First-principles data

a perovskite cell of 8 BaTiO3 units with co-substitution of 2 Ba by Sr and 2 Ti by Zr (single SQS, zero stress, Cm, pseudocubic a ≤ b ≤ c, monodomain, 0 K, clamped) was studied in DFT-PBEsol (remark: the same calculation in r2SCAN+rVV10 missed its lab check; the cell is polar, so this may be a frozen ferroelectric's response), where its relative permittivity ε_r in the b direction from the D–E chord between ±1 MV/cm equals 64.3, its b-axis induced polarization at E = 1 MV/cm (stiffer bias polarity) equals 4.79 μC/cm², its stored energy density ∫E dP from 0 to 1 MV/cm along b, on the stiffer side of the P–E curve equals 2.30 J/cm³, its change in polarization on applying 1 MV/cm along the softer of the ±b directions equals 6.42 μC/cm² and its dielectric energy density at 1 MV/cm applied in the more easily polarised sense of the b axis equals 3.50 J/cm³. Within DFT-r2SCAN, a freestanding 0.66 nm thick membrane with (112) surface orientation, made of tetragonal NbP in I41md, no. 109 (6-atomic-layer slab, asymmetric termination, ordered N adsorption on the Nb-terminated top side at a coverage of 3.4 × 10¹⁴ atoms/cm²) (remark: magnetic here, unlike the bulk, perhaps spuriously; functionals differ widely on its moments) is found to have a DOS(E_F) normalised by the number of atoms in the conductor of 0.587 states/(eV atom). A surface Ta atom (bonded to 3 N, and to 2 F of the adsorbate; 0.1 Å above the adsorbate-free surface's top heavy atom) beside reacted MoF6 (split into F4Mo (on Ta) and 2 × F (on Ta)) on bare θ-TaN(0001), ending in Ta (θ = 1.12 nm⁻²) was studied in PBEsol ΔSCF on r2SCAN+rVV10 geometries (remark: its lab check passed, but had no case like this; the surface is metastable, as it has a lower form; its calibration, in a metal, may not carry over; other products may be lower), where its Ta 4f7/2 core-level binding energy (CLBE, Fermi-level reference, aligned to one measured peak) equals 23.19 eV. Within DFT-r2SCAN, a (0001)-oriented surface of hexagonal SiC in P63mc, no. 186 (wurtzite, relaxed 1×1 slab of 20.2 Å, separated between atomic planes 1.90 Å apart, Si-outermost on one side and C-outermost on the other) (remark: may depend on the slab's thickness) is found to have a work function φ (on the side cut with Si outermost) of 5.27 eV and a work function φ (on the side cut with C outermost) of 4.75 eV. A Zn atom (bonded to 4 O; 2.35 Å from the defect) at an O vacancy with one H 3.9 Å away (charge -1; as H on metal; the missing O was bonded to 4 Zn; the metals nearest to the vacant site are Zn at 1.6 Å, Zn at 1.8 Å, Zn at 1.9 Å, Zn at 2.1 Å and Zn at 2.9 Å) in amorphous Ga-Zn-O with Ga:Zn = 1:2 was studied in HSE06 on r2SCAN geometries (remark: such values missed their lab check; a learned potential made the glass; it may ionize in a larger cell; metals trap two of the electrons, and in HSE06 such forms are almost never as stable as charge +1), where its C_Q (e²qQ/h) of ⁶⁷Zn equals 29.8 MHz. monolayer HfS2 on a polar monolayer of CuGaP2Se6 (√3×√3 on 1×1 cells, rotated by 30°, the polar layer strained to fit, the polar layer's dipole towards HfS2, which lies on its side with the Cu) was studied in optB86b-vdW (remark: not checked against measurements; the polarity is only the starting one, as the polar layer doesn't keep both), where its valence-band maximum (VBM) vs. vacuum above the slab equals -5.515 eV and its conduction band minimum relative to the top vacuum level equals -5.309 eV. Within HSE06 on r2SCAN geometries, an O atom (bonded to 2 In and 1 Ga; to 3 In and 1 Ga without the defect; 2.47 Å from the defect) at an O vacancy with one H 4.1 Å away (charge -1; as H on metal; the missing O was bonded to 1 In and 2 Ga; the metals nearest to the vacant site are In at 1.6 Å, In at 1.6 Å, In at 2.9 Å, In at 3.2 Å and Ga at 3.5 Å) in amorphous In-Ga-O with In:Ga = 2:1 (remark: such values missed their lab check; a learned potential made the glass; metals trap two of the electrons, and in HSE06 such forms are almost never as stable as charge +1) is found to have a ¹⁷O quadrupole coupling C_Q (eQV_zz/h) of 5.12 MHz. the short-circuited Ru(0001)/Pca2_1-Hf0.5Zr0.5O2(111)/Ru(0001) heterostructure (6 cation monolayers, chemically ordered alloy, epitaxially strained hcp Ru, ideal abrupt monodomain, nonpolar reference cubic fluorite, Nb substituted for the electrode metal in the plane next to the film at the top interface, P pointing toward the bottom, away from the top interface) was studied in r2SCAN+rVV10 (remark: not checked against measurements), where its shift of the electron Schottky barrier at the upper interface relative to the unmodified interface equals -0.85 eV.